DFT results

Within rev-vdW-DF2, SiWO5 (Pm) (+0.5% biaxial strain in the (001) plane) is found to have a total energy per atom referenced to zero strain of 0.193 meV/atom and an average in-plane normal stress (+ tensile, − compressive) of 0.540 GPa.
Ga2AlP3 (P3m1, no. 156) (+2% uniaxial deformation along [0001], cell otherwise fixed) was studied in DFT-PBEsol, where its total energy per atom referenced to zero strain equals 4.048 meV/atom and its uniaxial tensile stress (negative in compression) equals 3.309 GPa.
Within DFT-PBE, NbAs (I41md) (+2.4% biaxial strain in the (001) plane) is found to have a total energy per atom referenced to zero strain of 16.84 meV/atom and an average in-plane normal stress (+ tensile, − compressive) of 6.662 GPa.
Within PET-OMAD-S (machine-learned potential), ordered Ta1.5Nb1.5Ge (R32, no. 155) ([0001] axis strained uniaxially by +1.5%) is found to have a total energy per atom referenced to zero strain of 1.822 meV/atom and a uniaxial tensile stress (negative in compression) of 2.320 GPa.
t-HfO2 ([100] axis strained uniaxially by +1.5%) was studied in PET-OMAD-S (machine-learned potential), where its total energy per atom referenced to zero strain equals 1.792 meV/atom and its uniaxial tensile stress (negative in compression) equals 3.566 GPa.
TiOsP (P-62m, no. 189) (biaxial ε∥ = -1%, (10-10) plane) was studied in vdW-DF2, where its total energy per atom referenced to zero strain equals 3.070 meV/atom and its average in-plane normal stress (+ tensile, − compressive) equals -3.443 GPa.
SrAg4PbO4 (C2) (-1.5% biaxial strain in the (010) plane) was studied in DFT-PBE, where its total energy per atom referenced to zero strain equals 1.865 meV/atom and its average in-plane normal stress (+ tensile, − compressive) equals -1.032 GPa.
ordered In0.5Al0.5N (Cm, no. 8) ([100] axis strained uniaxially by +3%) was studied in RPBE, where its total energy per atom referenced to zero strain equals 7.257 meV/atom and its uniaxial tensile stress (negative in compression) equals 5.873 GPa.
Within EAM (force field), FePtPdNi (Pmmm, no. 47) (biaxial ε∥ = +2.4%, (010) plane) is found to have a total energy per atom referenced to zero strain of 7.172 meV/atom and an average in-plane normal stress (+ tensile, − compressive) of 3.491 GPa.
Within DFT-PBEsol, Sn2GeSi3N8 (Pm, no. 6) (biaxial ε∥ = -3%, (001) plane) is found to have a total energy per atom referenced to zero strain of 23.10 meV/atom and an average in-plane normal stress (+ tensile, − compressive) of -9.964 GPa.
Hf2MoN3 (P-3m1, no. 164) (+2.4% biaxial strain in (0001), no Poisson relaxation) was studied in DFT-r2SCAN (remark: doubtful), where its total energy per atom referenced to zero strain equals 19.65 meV/atom.
Within SevenNet-l3i5 (machine-learned potential), TaNbCN (Pm, no. 6) (biaxial ε∥ = -1%, (001) plane) is found to have a total energy per atom referenced to zero strain of 4.467 meV/atom and an average in-plane normal stress (+ tensile, − compressive) of -6.350 GPa.
W2Re (Fmmm, no. 69) (biaxial ε∥ = -1%, (001) plane) was studied in EAM (force field), where its total energy per atom referenced to zero strain equals 11.85 meV/atom and its average in-plane normal stress (+ tensile, − compressive) equals -14.11 GPa.
HfZrGeSiO8 (I-4, no. 82) ([100] axis strained uniaxially by +2.25%) was studied in PET-MAD-S 1.6+D3(BJ) (machine-learned potential), where its total energy per atom referenced to zero strain equals 4.945 meV/atom and its uniaxial tensile stress (negative in compression) equals 7.093 GPa.
Within MACE-MPA-0+D3(BJ) (machine-learned potential), AgNO3 (R3c, no. 161) ([0001] axis strained uniaxially by -2%) (remark: doubtful: it relaxed to a cell whose proportions differ from the given one's by over 8%) is found to have a total energy per atom referenced to zero strain of 0.545 meV/atom and a uniaxial tensile stress (negative in compression) of -0.647 GPa.
Within DFT (LDA), AgCu (P4/mmm, no. 123) ([001] axis strained uniaxially by -3%) (remark: doubtful: the k-mesh, or the interpolation on it, may be too coarse) is found to have a total energy per atom referenced to zero strain of 3.316 meV/atom and a uniaxial tensile stress (negative in compression) of -1.705 GPa.
CaPb2Zr3O9 (Amm2, no. 38) (+2% uniaxial deformation along [010], cell otherwise fixed) was studied in DFT-PBEsol, where its total energy per atom referenced to zero strain equals 4.121 meV/atom and its uniaxial tensile stress (negative in compression) equals 4.663 GPa.
Within PET-OMat-S (machine-learned potential), SnSi2GeO8 (C2, no. 5) ([010] axis strained uniaxially by +3.6%) is found to have a total energy per atom referenced to zero strain of 2.072 meV/atom and a uniaxial tensile stress (negative in compression) of 1.187 GPa.
Within PET-OMat-S (machine-learned potential), YInAlGaO6 (R3, no. 146) (biaxial ε∥ = -0.5%, (0001) plane) is found to have a total energy per atom referenced to zero strain of 0.671 meV/atom and an average in-plane normal stress (+ tensile, − compressive) of -2.006 GPa.
SnSi2O6 (C2, no. 5) ([100] axis strained uniaxially by -1%) was studied in DFT-PBE, where its total energy per atom referenced to zero strain equals 0.285 meV/atom and its uniaxial tensile stress (negative in compression) equals -0.431 GPa.
Within GFN1-xTB (tight binding), Ti4AlN3 (P63/mmc, no. 194) (biaxial ε∥ = +1%, (0001) plane) is found to have a total energy per atom referenced to zero strain of 2.374 meV/atom and an average in-plane normal stress (+ tensile, − compressive) of 3.505 GPa.
L10 TiGa (biaxial ε∥ = -2.4%, (001) plane) was studied in PET-MAD-S 1.6 (machine-learned potential), where its total energy per atom referenced to zero strain equals 12.01 meV/atom and its average in-plane normal stress (+ tensile, − compressive) equals -5.558 GPa.
Within DFT-PBEsol, a free-standing 2D crystal of ordered MoS1.5Se0.5 (biaxial in-plane strain ε = -2.4%) is found to have a total energy per atom referenced to zero strain of 18.71 meV/atom and an average in-plane stress (tensile positive) of -4.378 N/m.
La2OSe2 (P21/c) (+0.8% biaxial strain in the (001) plane) was studied in DFT-PBEsol, where its total energy per atom referenced to zero strain equals 1.120 meV/atom and its average in-plane normal stress (+ tensile, − compressive) equals 0.980 GPa.
Within DFT (LDA), AlB3As4 (P-43m, no. 215) (biaxial ε∥ = -1.5%, (001) plane) (remark: doubtful: it includes the strain energy of another functional's geometry) is found to have a total energy per atom referenced to zero strain of 4.181 meV/atom.
Within DFT-PBEsol, TlGaTe2 (I4/mcm, no. 140) ([001] axis strained uniaxially by -1.5%) is found to have a total energy per atom referenced to zero strain of 1.302 meV/atom and a uniaxial tensile stress (negative in compression) of -0.914 GPa.
Within DFT-PBE, ordered In0.5Ga0.5N (P-4m2, no. 115) ([100] axis strained uniaxially by +1%) is found to have a total energy per atom referenced to zero strain of 0.801 meV/atom and a uniaxial tensile stress (negative in compression) of 1.890 GPa.
CoPdNiSi6 (Imm2, no. 44) ([010] axis strained uniaxially by -0.8%) was studied in MACE-MPA-0 (machine-learned potential), where its total energy per atom referenced to zero strain equals 0.229 meV/atom and its uniaxial tensile stress (negative in compression) equals -0.632 GPa.
PtAgCuAl (Pmmm) (+2.4% uniaxial strain along [001]) was studied in PET-OMat-S (machine-learned potential), where its total energy per atom referenced to zero strain equals 2.781 meV/atom and its uniaxial tensile stress (negative in compression) equals 2.487 GPa.
TaTiSi2 (Cmmm, no. 65) (biaxial ε∥ = -2%, (001) plane) was studied in PET-OMat-S (machine-learned potential), where its total energy per atom referenced to zero strain equals 7.539 meV/atom and its average in-plane normal stress (+ tensile, − compressive) equals -4.120 GPa.
LaAlO3 (Imma, no. 74) (+3.6% biaxial strain in (001), no Poisson relaxation) was studied in DFT-r2SCAN, where its total energy per atom referenced to zero strain equals 39.14 meV/atom and its average in-plane normal stress (+ tensile, − compressive) equals 14.95 GPa.
Within PBEsol0, Sc2Ge2Se2S3 (P3m1) (+1% biaxial strain in the (0001) plane) (remark: doubtful: it includes the strain energy of another functional's geometry) is found to have a total energy per atom referenced to zero strain of 8.708 meV/atom.